The reaction [C2H3O2]* + Mo(PhEt)2 → [C2H3O2]Mo(PhEt)* + PhEt (Mo(PhEt)2 = bis(ethylbenzene)molybdenum) at a full inhibitor layer of acetic acid (bound by AcOH + OH* → C2H3O2* + H2O; 3.4 per nm²), less one molecule per cell, on amorphous SiO2 with 4.1×10¹⁴ OH/cm² (supercell area 1.45 nm², p_gas = 10 Pa) was studied in transition-state theory on optB88-vdW//r²SCAN+rVV10 (remark: not checked against measurements; a structure isn't fully relaxed; from a constrained structure, not a true saddle; one patch of a glass that a learned potential made; the constraint may raise the top; the products lie above the transition state; the slab has a lower form; with estimated vibrations), where its k_B T² d ln k/dT for the reaction from the adsorbed state at 250 °C equals 1.54 eV and its decadic logarithm of the rate coefficient in s⁻¹ for reaction out of the adsorbed state at 250 °C equals -2.0.